## initially bare (0001) surface of α-Al2O3 after O → 2 F exchange at 7.3 O sites per nm², 1.37 nm² slab cell
r²SCAN+rVV10 results
remark: a rebuilt layer, which a real surface needn't reach; from a provisional projection
mean ICOHP per F–Al bond, added F with 2 Al neighbours: -5.20 eV
mean ICOBI per F–Al bond, added F with 2 Al neighbours: 0.37